r2SCAN+rVV10 run on sphalerite ZnTe, Ru at an interstitial site finished: r_min(Ru–Zn), charge state q = +2 = 2.76 Å, r_min(Ru–Zn), charge state q = 0 = 2.64 Å, r_min(Ru–Zn), charge state q = -2 = 2.43 Å
LDA run on tetragonal P42/nmc phase of HfO₂ with La (3.12% of cation sites) and Al (3.12% of cation sites), charge-balanced by vacancies on 1.56% of the O sublattice, fully relaxed, single Hf₃₀LaAlO₆₃ SQS (remark: the same calculation in r2SCAN+rVV10 missed its lab check; the tetragonal cell is distorted, and is tetragonal only on average) finished: one third of the trace of the static dielectric tensor at fixed strain = 27.4, lowest principal static dielectric constant at constant strain = 24.0, median principal value of the static relative permittivity tensor, constant strain = 25.9, maximum principal value of the clamped static dielectric tensor (constant strain) = 32.1
PBEsol on r2SCAN+rVV10 geometries run on short-circuited capacitor of tetragonal P4mm BaTiO₃(001) with TiC(001) electrodes, 17 cation planes thick, ending in TiO2, rock-salt TiC strained to fit the film, abrupt single-domain model (remark: not checked against measurements; the electrode is strained by up to 8.2%; carriers spilled into the film in r2SCAN+rVV10, so barriers and fields reflect a pinned band edge, not the interface) finished: Ez in the film (+z along the out-of-plane polarization) = -2.3 MV/cm
optB88-vdW//rev-vdW-DF2 run on reaction Mo(N(CH3)2)* → Mo* + N(CH3)2* on Si-terminated tetragonal MoSi2(112) (remark: the same calculation in rev-vdW-DF2 missed its lab check; the saddle has no imaginary mode on a rigid slab; the barrier may be too low, as DFT didn't follow the whole path) finished: Ea from the adsorbed reactant = 0.96 eV
r2SCAN+rVV10 run on wurtzite GaN with Mg on 4.17% of the cation sites and Ti on 4.17% of the cation sites, stress-free, one quasi-random Ga44Mg2Ti2N48 cell (remark: not checked against measurements) finished: kt² = 1.9 %
rev-vdW-DF2 run on diffusion of the Sc vacancy along the coincidence interface of Al3Sc(111) with two sheets of graphene, matched at 3:16 surface cells, rotated by 30°, graphene strained by 1.8% and 1.8% (remark: the same calculation in r2SCAN missed its lab check; an idealized interface) finished: E_segr vs the same defect in bulk Al₃Sc (<0 = bound) = 0.02 eV
rev-vdW-DF2 run on low-cristobalite SiO₂(101) (single-silanol coverage: 4.9 nm⁻²), band of the antisymmetric Mo-Cl stretch of Cl bonded to Mo (one mode per cell) at the reacting site before the step O-MoCl4* + H2O → O-MoCl3(OH)* + HCl (earlier: MoCl5 binds at O-H and loses Cl as HCl), computational cell 1.6 nm² in area (remark: not checked against measurements; less sure, as it couples to atoms that were held) finished: IR band intensity per simulation cell (electric field along the surface normal) = 1.4 km/mol
r²SCAN run on monoclinic HfO2 in P21/c, N on O's site next to interstitial H, charge 0, at a 3-fold site of O, C1 symmetry, atom: the defect's H, with 1 N and 2 Hf as neighbours finished: Einstein frequency along the stiffest axis (all other atoms fixed) = 3282 1/cm, second-highest vibrational wavenumber from the single-atom partial Hessian (all other atoms frozen) = 878 1/cm, Einstein-oscillator wavenumber ν̃_E for one atom vibrating along its axis of smallest force constant in an otherwise rigid lattice = 667 1/cm
rev-vdW-DF2//r2SCAN+rVV10 run on bare Cu(111) surface, tricarbonyl(trimethylenemethane)ruthenium adsorbed on a full inhibitor layer of trichloro(propyl)silane (bound by Si(nPr)Cl3 → SiC3H7Cl2* + Cl*; 2.0 per nm²), 1.48 nm² of surface per supercell (remark: not checked against measurements) finished: molecular adsorption energy (negative if bound) = -0.47 eV
r2SCAN with HSE06 band edges + a polaron self-interaction correction run on HfZrO4 in Cmmm, Zn on Hf's site, in the growth that favours it most, with chemical potentials relative to the elements of -2.18 eV for Zn and -9.21 eV for Hf (remark: the host itself is unstable; the chemical potentials are unsure; not checked against measurements) finished: ΔEf(q = -1) with the Fermi energy at the VBM = 4.62 eV
HSE06 run on F on O's site in amorphous InGaZnO4 of low density (5.24 g/cm³), at an O site originally bonded to Ga at 1.82 Å, Ga at 1.89 Å, Zn at 2.03 Å (remark: a learned potential made the glass; not checked against measurements; one site in one model) finished: energy change on filling the oxygen vacancy from ½F₂ (charge 0 before and +1 after, Fermi level at the conduction band edge, negative if favourable) = -4.72 eV, energy change on filling the oxygen vacancy from ½F₂ (charge +2 before and +1 after, Fermi level at the conduction band edge, negative if favourable) = -4.23 eV
ωB97M-V//PBE0-D3(BJ) run on gas-phase reaction BaMe2 → BaMe + Me (remark: not checked against measurements) finished: ΔH_diss(298 K) of the bond = 206.8 kJ mol⁻¹, reaction Gibbs energy, ΔrG, at T = 298 K and p = 1 bar = 173 kJ mol⁻¹, reaction Gibbs energy, ΔrG, at T = 500 K and p = 1 bar = 148 kJ mol⁻¹, reaction Gibbs energy, ΔrG, at T = 700 K and p = 1 bar = 123 kJ mol⁻¹
PBEsol run on polar orthorhombic (Pca21) ZrO2 with Co on 9.38% of the cation sites and compensating vacancies on 4.69% of the O sites, stress-free, one quasi-random Zr29Co3O61 cell (remark: the gap is narrow, which makes responses unsure) finished: one third of the trace of the static dielectric tensor at fixed strain = 25.1, static dielectric tensor component ε11 at fixed strain, with 1 along the long axis a = 22.7, b-axis static k value at fixed strain = 25.8, static k value along the polar c axis at fixed strain = 26.8
r2SCAN+rVV10//rev-vdW-DF2 run on *MoO₂ → *MoO + *O over Mo(321) (remark: the same calculation in rev-vdW-DF2 missed its lab check) finished: Ea from the adsorbed reactant = 0.96 eV
r2SCAN+rVV10 run on polar orthorhombic (Pca21) Hf0.5Zr0.5O2 with Ti on 6.25% of the cation sites, clamped to the polar phase's (001) plane at +1% biaxial strain, in its own lowest orientation, one quasi-random Hf15Zr15Ti2O64 cell finished: V per cation = 33.55 Å3, average in-plane stress (positive = tensile, negative = compressive) = 2.3 GPa
HSE06-D3(BJ)//r2SCAN+rVV10 run on gaseous GaFI2 (remark: only r2SCAN+rVV10 has a lab check's verdict) finished: dimer formation energy from two monomers per dimer, negative if bound = -1.51 eV